First-principles data

[r²SCAN] Bi segregated at the Σ5 (210)[001] symmetric tilt grain boundary in fcc Cu, substituting for Cu 1.1 Å from the boundary plane, one solute atom per 0.86 nm² (remark: this method missed its lab check): segregation energy from a substitutional site in bulk Cu (negative if bound) = -0.79 eV